DFT results

PbSb2Te4 in R-3m; r²SCAN+rVV10; shear modulus of elasticity 22 GPa; tensile modulus 54 GPa
Y3ThGe3 in R3c; DFT-r2SCAN; shear modulus of elasticity 38 GPa; tensile modulus 97 GPa
In3AsSe3 in R3m; r²SCAN+rVV10; shear modulus of elasticity 20 GPa; tensile modulus 52 GPa
PbMnF8 in C2/m; r²SCAN+rVV10; shear modulus of elasticity 14 GPa; tensile modulus 35 GPa
Tc2CrCa2O12 in Pbcn; DFT-r2SCAN; shear modulus of elasticity 8 GPa; tensile modulus 20 GPa
Al4CuCs2Si2 in I4/mmm; r²SCAN+rVV10; shear modulus of elasticity 25 GPa; tensile modulus 60 GPa
MgSiF6 (magnesium silicofluoride) in Fm-3m; DFT-r2SCAN; shear modulus of elasticity 53 GPa; tensile modulus 134 GPa
La4MgBi2 in I-42d; DFT-r2SCAN; shear modulus of elasticity 17 GPa; tensile modulus 45 GPa
NaLuSc2In2Se6 in Cmcm; r²SCAN+rVV10; shear modulus of elasticity 27 GPa; tensile modulus 67 GPa
ErAs (erbium monoarsenide) in Fm-3m; DFT-r2SCAN; shear modulus of elasticity 62 GPa; tensile modulus 149 GPa
RhFe2BO6 in Pnma; r²SCAN+U; shear modulus of elasticity 99 GPa; tensile modulus 256 GPa
CuKSi4O9 in C2/m; DFT-PBEsol; shear modulus of elasticity 12 GPa; tensile modulus 32 GPa
RbPtGa6 in P4/mmm; DFT-r2SCAN; shear modulus of elasticity 27 GPa; tensile modulus 71 GPa
Co5Th5Y3Si9 in Amm2; DFT-r2SCAN; shear modulus of elasticity 35 GPa; tensile modulus 94 GPa
Sc5As2 in Cmcm; DFT-PBEsol; shear modulus of elasticity 54 GPa; tensile modulus 134 GPa
TiCu3O4 in P-1; r²SCAN+U; shear modulus of elasticity 40 GPa; tensile modulus 109 GPa
AuTi2C in P4/nmm; DFT (LDA); shear modulus of elasticity 89 GPa; tensile modulus 234 GPa
TiRaO3 in Pm-3m; r²SCAN+rVV10; shear modulus of elasticity 117 GPa; tensile modulus 288 GPa
Ta2Hf in C2/m; DFT-r2SCAN; shear modulus of elasticity 45 GPa; tensile modulus 123 GPa
Zn3Pd9B in P-3m1; DFT-r2SCAN; shear modulus of elasticity 35 GPa; tensile modulus 98 GPa
Hf35Al12N25 in C2/m; DFT-r2SCAN; shear modulus of elasticity 133 GPa; tensile modulus 327 GPa
In3GaO6 in Pnma; DFT-r2SCAN; shear modulus of elasticity 68 GPa; tensile modulus 182 GPa
Sc3In2Te6 in C2/m; r²SCAN+rVV10; shear modulus of elasticity 23 GPa; tensile modulus 58 GPa
Bi3AuCu in P2_1/m; r²SCAN+rVV10; shear modulus of elasticity 14 GPa; tensile modulus 39 GPa